formula, symmetry, theory, unit-cell parameter a [Å], b lattice parameter [Å], c lattice constant [Å], ρ [g/cc], ⟨dNN⟩ [Å], mean separation ⟨d⟩ between lanthanum and its 6 closest neighbors [Å]
orthorhombic LaLuS3, Pnma, r²SCAN, 7.344, 9.875, 6.713, 5.595, 2.687, 2.963